We ran transition-state theory with Eckart tunneling on ωB97M-V//ωB97X-D3(BJ) on the gas-phase CH3CH2I oxidative addition to Rh(Me-amd)(CO)2 (product Rh(Me-amd)(C2H5)I(CO)2) (Me-amd: N,N'-dimethylacetamidinate) (remark: this method missed its lab check on rates; may be far slower at low pressure; backside and radical paths weren't searched) and found that its decadic logarithm of the reaction rate constant in cm³ per molecule per second at 100 °C in the high-pressure limit is -38.6, its decadic logarithm of the reaction rate constant in cm³ per molecule per second at 200 °C in the high-pressure limit is -33.7, its decadic logarithm of the reaction rate constant in cm³ per molecule per second at 300 °C in the high-pressure limit is -30.5 and its decadic logarithm of the reaction rate constant in cm³ per molecule per second at 400 °C in the high-pressure limit is -28.2.